First-principles data

We ran transition-state theory on rev-vdW-DF2//r2SCAN+rVV10 on the reaction Hf(NEtMe)4 → Hf(NEtMe)3* + NEtMe* (with further changes of bonds; Hf(NEtMe)4 = tetrakis(ethylmethylamido)hafnium) on wz-CoO(0001) with 5.7 bridging OH nm⁻², as a model of the native oxide on cobalt (10 Pa gas pressure, 1.40 nm² cell) (remark: this method missed its lab check on sticking probabilities; a higher saddle may lie on the way; includes a rearrangement of the surface; other bonds change too; the product can fall back, so it assumes a further step that takes 1 s; this method nearly closes the oxide's gap; with estimated vibrations) and found that its log10 of the net rate per site in s⁻¹, ignoring competing reactions (150 °C) is 4.1, its log10 of the net rate per site in s⁻¹, ignoring competing reactions (250 °C) is 3.3, its log10 of the net rate per site in s⁻¹, ignoring competing reactions (350 °C) is -0.3 and its log10 of the net rate per site in s⁻¹, ignoring competing reactions (450 °C) is -2.9. When bond scission in CNH* to give NH* and a carbon adatom on Rh(111) with a pre-existing carbon adlayer of 4.0 atoms per nm² (periodic surface cell of 1.01 square nanometres) is calculated with r2SCAN+rVV10//rev-vdW-DF2 (remark: the same calculation in rev-vdW-DF2 missed its lab check on clean surfaces' barriers; the barrier may be too high, as the path starts above the reactants' lowest state; the layer rearranges into a higher form than its reference, and a lower one may exist; the slab's lower magnetic state isn't used), the activation barrier from the adsorbed reactant is 1.88 eV and the energy of the transition state less that on the clean surface, both relative to the gas is 0.86 eV. We ran a collision-limit estimate on CCSD(T)//PBE0-D3(BJ) on the gas-phase reaction [GeI2]2 → 2 GeI2 (remark: not checked against measurements) and found that its log10 of an upper bound on the high-pressure rate constant in s⁻¹ (200 °C) is 8.9, its log10 of an upper bound on the high-pressure rate constant in s⁻¹ (300 °C) is 10.7 and its log10 of an upper bound on the high-pressure rate constant in s⁻¹ (400 °C) is 12.0. We ran HSE06-D3//r2SCAN+rVV10 on dicobalt hexacarbonyl tert-butylacetylene adsorbed on Si(111), with one H on each top Si atom (adsorbed without dissociation, 0.87/nm²) (remark: not checked against measurements) and found that its adsorption energy (negative if bound) is -0.84 eV.